{"formula": "*CH2CHCC + *O → *CHCHCC + *OH on Rh(100)", "xc": "harmonic transition-state theory on RPBE//rev-vdW-DF2", "log10 of the forward rate constant in s⁻¹ (200 °C, per site at unit coverages)": 0.7, "log10 of the forward rate constant in s⁻¹ (300 °C, per site at unit coverages)": 2.8, "log10 of the forward rate constant in s⁻¹ (400 °C, per site at unit coverages)": 4.3, "log10 of the backward rate constant in s⁻¹ (300 °C, per site at unit coverages)": 1.9}